DFT results

shorted capacitor of wurtzite Al0.67Sc0.33N (0001) on Pt(111) and under Au(111), 8 cation planes thick, ordered alloy with zigzag chains of the rarer cation, fcc Pt and fcc Au strained to fit the film, abrupt single-domain model by RPBE on r2SCAN+rVV10 geometries (remark: not checked against measurements; such voltages were far off in lab checks, mostly with the wrong sign) -> built-in voltage (top electron barrier minus bottom, at zero displacement field) -0.07 V
a shorted capacitor of polar (Pca21) Hf0.5Zr0.5O2 (001) between Ti-ended TiN(111) electrodes, 8 cation planes thick, ordered alloy, rock-salt TiN strained to fit the film, abrupt single-domain model, polarization counted from cubic fluorite, with Pt in place of the metal of the electrode's first plane at its top interface by r2SCAN+rVV10 (remark: not checked against measurements; an electrode reconstructed; such voltages were far off in lab checks, mostly with the wrong sign) -> built-in voltage (top electron barrier minus bottom, at zero displacement field) 1.97 V
short-circuited Mo(110)/Pca2_1-ZrO2(001)/Mo(110) heterostructure, 8 cation planes thick, bcc Mo strained to fit the film, abrupt single-domain model, polarization counted from cubic fluorite, with 1/2 O removed and 1/2 N added for each outermost cation at its top interface by RPBE on r2SCAN+rVV10 geometries (remark: not checked against measurements; such voltages were far off in lab checks, mostly with the wrong sign) -> built-in voltage (top electron barrier minus bottom, at zero displacement field) -0.39 V
short-circuited W(110)/Pca2_1-Hf0.5Zr0.5O2(001)/W(110) heterostructure, thickness: 8 cation planes, alloy: ordered, electrodes: bcc W strained to the film, model: abrupt, single-domain, P reference: cubic fluorite, top interface: 1/2 added N per outermost cation by LDA on r2SCAN+rVV10 geometries (remark: not checked against measurements; such voltages were far off in lab checks, mostly with the wrong sign) -> built-in voltage (top electron barrier minus bottom, at zero displacement field) 0.05 V
shorted metal-ferroelectric-metal structure of Pca2_1 Hf0.5Zr0.5O2(001) with Ta-terminated TaN(111) as top and bottom electrodes, 8 cation planes thick, ordered alloy, rock-salt TaN strained to fit the film, abrupt single-domain model, polarization counted from cubic fluorite, with 1/2 O removed and 1/2 N added for each outermost cation at its top interface by RPBE on r2SCAN+rVV10 geometries (remark: not checked against measurements; an electrode reconstructed; a band edge is near the Fermi level in r2SCAN+rVV10, so carriers may spill into the film; electrons in the film probably pin an interface's barrier; such voltages were far off in lab checks, mostly with the wrong sign) -> built-in voltage (top electron barrier minus bottom, at zero displacement field) -0.57 V
short-circuited Ir(111)/Hf0.5Zr0.5O2(111)/Ir(111) capacitor with the film in the ferroelectric Pca2_1 phase, 6 cation planes thick, ordered alloy, fcc Ir strained to fit the film, abrupt single-domain model, polarization counted from cubic fluorite, with 1/2 O removed for each outermost cation at its top interface by TASK on r2SCAN+rVV10 geometries (remark: not checked against measurements; such voltages were far off in lab checks, mostly with the wrong sign) -> built-in voltage (top electron barrier minus bottom, at zero displacement field) -0.23 V
short-circuited W(110)/Pca2_1-ZrO2(001)/W(110) heterostructure, 8 cation planes thick, bcc W strained to fit the film, abrupt single-domain model, polarization counted from cubic fluorite, with 1/2 O removed for each outermost cation at its top interface by r2SCAN+rVV10 (remark: not checked against measurements; such voltages were far off in lab checks, mostly with the wrong sign) -> built-in voltage (top electron barrier minus bottom, at zero displacement field) -0.34 V
(0001)-oriented wurtzite Al0.67Sc0.33N between shorted (110)-oriented tungsten electrodes, 8 cation planes thick, ordered alloy with zigzag chains of the rarer cation, bcc W strained to fit the film, abrupt single-domain model, with 2/3 N added for each outermost cation at its top interface by PBEsol on r2SCAN+rVV10 geometries (remark: not checked against measurements; an electrode reconstructed; such voltages were far off in lab checks, mostly with the wrong sign) -> built-in voltage (top electron barrier minus bottom, at zero displacement field) 0.70 V